Simulation summary

crystal	space group	theory	result
LaPd₂Ga	No. 166	MACE-MPA-0 (machine-learned potential)	elastic tensor component C44 21.81 GPa; Hill-averaged Poisson ratio 0.346; longitudinal wave velocity of the polycrystalline aggregate 3.707 km/s; aggregate shear-wave velocity V_S 1.798 km/s; Debye temperature from elastic constants 217.1 K
PtCo₂Pd	No. 99	EAM (force field)	elastic tensor component C44 97.35 GPa; Hill-averaged Poisson ratio 0.363; longitudinal wave velocity of the polycrystalline aggregate 4.712 km/s; aggregate shear-wave velocity V_S 2.185 km/s; Debye temperature from elastic constants 311.9 K
In₂PSb	No. 156	PBEsol	elastic tensor component C44 19.67 GPa; Hill-averaged Poisson ratio 0.296; empirical Vickers hardness estimate 3.665 GPa; longitudinal wave velocity of the polycrystalline aggregate 3.969 km/s; aggregate shear-wave velocity V_S 2.135 km/s; Debye temperature from elastic constants 228.9 K
Hf₄IrAu	No. 123	PET-OMat-S (machine-learned potential)	elastic tensor component C44 82.66 GPa; Hill-averaged Poisson ratio 0.323; longitudinal wave velocity of the polycrystalline aggregate 3.817 km/s; aggregate shear-wave velocity V_S 1.952 km/s; Debye temperature from elastic constants 240.8 K